DFT results

When the dissociation of adsorbed Ru(CH2CHCHCH2)(CO)3 into adsorbed Ru(CH2CHCHCH)(CO)3 and H on CO-precovered Ru(0001) (7.5 CO per nm²) (supercell area of 1.59 nm²) is calculated with optB88-vdW//rev-vdW-DF2 (remark: the same calculation in rev-vdW-DF2 missed its lab check on clean surfaces' barriers), the E_a from the adsorbed reactant is 0.98 eV and the E_TS relative to the gas-phase reactant is -1.86 eV.
When the reaction Rh(acac)(cod)* → Rh(cyclo[CH2CH2CHCHCH2CHCHCH])(acac)* + H* on Rh(211) precovered with 7.9 NH per nm² (1.78 nm² cell, acac: acetylacetonate, cod: 1,5-cyclooctadiene) is calculated with RPBE//rev-vdW-DF2 (remark: the surface itself rearranges; the reactant is unbound in this method, so this means little), the E_a from the adsorbed reactant is 1.69 eV.
We ran r2SCAN+rVV10//rev-vdW-DF2 on cyclo[CH2CH2CH2CHCHCH]* → chd* + H* on Ir(100) (chd: 1,3-cyclohexadiene) (remark: the same calculation in rev-vdW-DF2 missed its lab check) and found that its E_a from the adsorbed reactant is 0.36 eV.